Computed values

Compound, Case, Method, Remark, "ΔIP vs. bare film (bulk VBM reference, mean of both surfaces) [eV]"
a free-standing (111) film of 5 cation layers cut from polar orthorhombic (Pca21) Hf0.5Zr0.5O2, "polar axis c, Hf and Zr in alternate planes, at -1.5% biaxial strain, with 1 × (OH⁻ added on the positive face and H⁺ added on the negative face) per 44 Å² cell", r2SCAN+rVV10, not checked against measurements; the bare film is only metastable; sensitive to the arrangement of H, -0.64
a free-standing (100) film of 6 cation layers cut from polar orthorhombic (Pca21) ZrO2, "polar axis c, with 1 HCl taken up on each face per 26 Å² cell", r2SCAN+rVV10, not checked against measurements; the bare film is only metastable; sensitive to the arrangement of H, 0.66